| compound | symmetry | system | method | calculated band gap [eV] |
|---|---|---|---|---|
| Na2AgCl3 | Immm | -2% biaxial strain in the (001) plane | PBE0 | 4.64 |